When a Zn atom (bonded to 4 O at 1.89 to 2.09 Å) in amorphous InGaZnO4 (cooled at 3 K/ps) (defect-free, quenched sample 2) is calculated with LAK on r²SCAN geometries (remark: such values missed their lab check; a learned potential made the glass), the ⁶⁷Zn NMR quadrupolar coupling parameter C_Q is 21.6 MHz.